Computed values

[PW91] zirconium(IV) silicate (#65): electron band mass = 0.58 m0
[LDA] As₃Ga₅InP₃ (#156), at a pressure of 1.5 GPa: electron band mass = 0.03 m0
[r2SCAN+D3(BJ)] AuCsF₂ (#166), in the unit cell of CsAgF₂: electron band mass = 0.55 m0
[rev-vdW-DF2] ordered GeS₀.₂₅Se₀.₇₅ (#6): electron band mass = 0.24 m0
[r2SCAN] O₉Pb₃Ti₂Zr (#65): electron band mass = 0.75 m0
[PBE] Bi₂Sb₄Te₉, 2D sheet: electron band mass = 0.09 m0
[PBE] Ge₂O₆TiZr (#25): electron band mass = 0.45 m0
[LDA] titanyl fluoride (#123), at a pressure of 3 GPa (remark: doubtful): electron band mass = 1.26 m0
[LDA] Br₂CaCl₂Mg (#8): electron band mass = 0.42 m0
[PBEsol] ordered Sc₀.₆Ga₀.₄N (#12), (100)-plane biaxial strain: -0.75%: electron band mass = 0.37 m0
[LDA] SbScSe₂Te (#160), in the unit cell of SbGaSe₂Te: electron band mass = 0.50 m0
[r2SCAN] MgZnO2 (Cm), +4.5% uniaxial strain along [001], other dimensions held: electron band mass = 0.28 m0
[PBEsol+D3] ordered ZnTe₀.₂₅Se₀.₇₅ (#215), at a pressure of 4 GPa: electron band mass = 0.09 m0
[TPSS] Cd₂HgS₄Zn (#156): electron band mass = 0.11 m0
[PBEsol] Cu₂GaInO₄ (#164): electron band mass = 0.45 m0
[LDA] ordered Zr₀.₅Ti₀.₅O₂ (#4), under uniaxial strain of -3% in the [010] direction (remark: doubtful): electron band mass = 2.34 m0